- Mo, under 2 GPa pressure: DFT (LDA) density of states within about 0.2 eV of the Fermi level 0.620 states/eV per atom, mean Fermi velocity 8.103 10⁵ m/s
- CRu3Zr in No. 221: DFT (r2SCAN) density of states within about 0.2 eV of the Fermi level 0.293 states/eV per atom